At the GGA-PBE level, ordered InTe0.375Se0.25S0.375 (P4mm) shows a formation energy of -0.1 eV/atom.

At the r²SCAN0 level, Mg2HgSTe2 (P3m1) shows a computed Eg (direct) of 2.373 eV.

According to revPBE, a two-dimensional crystal of gallium monoselenide (both in-plane lattice constants changed by +1%) has an ionisation energy of 5.7 eV.

At the GGA-PBE level, CdHfSb2 (R3m) (at 1 GPa) shows a lattice parameter a of 4.736 angstrom, a cell length c of 21.27 angstrom, a D_calc of 6.444 g/cm³, a nearest-neighbor distance averaged over all atoms of 2.768 angstrom and an avg. NN distance at the Sb site (4 neighbors) of 2.828 angstrom.

Measurements on unstrained MgTe (β, wurtzite, P63mc) find a band gap of 3.49 eV (direct). At the HSE level, wurtzite MgTe (P63mc) (-1% biaxial strain in the (0001) plane) shows a computed Eg of 3.1 eV.

According to r²SCAN+rVV10, Cd2AsI (P3m1) has a lowest zone-centre optic mode frequency (negative when imaginary) of 27.98 cm⁻¹.

As measured, GaP (F-43m) has a = 5.45 Å (zincblende, table headed low temperature) and a density of 4.1 g/cm³ (cubic, 293 K). According to GGA-PBEsol, zinc-blende GaP (F-43m) has a lattice parameter a of 5.435 angstrom, a D_calc of 4.165 g/cm³ and a nearest-neighbor distance averaged over all atoms of 2.354 angstrom.

At the GGA-PBEsol level, ordered CdGe0.5Si0.5N2 (P2_1) shows a D_calc of 6.364 g/cm³, a nearest-neighbor distance averaged over all atoms of 1.898 angstrom, a lattice parameter a of 5.505 angstrom, a unit cell dimension b of 5.337 angstrom, a cell length c of 6.778 angstrom and a conventional-cell β of 90.36 °.

At the RPBE level, BaPbTi2O6 (P4/mmm) shows a mean atomic volume of 13 Å³ per atom.

At the MACE-MPA-0 (machine-learned potential) level, TiPd2Mg (P4/mmm) (remark: without LO-TO splitting) shows a highest-frequency Γ mode without LO–TO splitting of 249 cm⁻¹.

According to GGA-PBEsol, ordered Sn0.25Si0.75O2 (P3) has an electron effective mass of 0.75 m0.

According to PBE+rVV10L, Mg5ZnO6 (P-6m2) has a hole conductivity effective mass (directional harmonic mean) of 2.790 m0.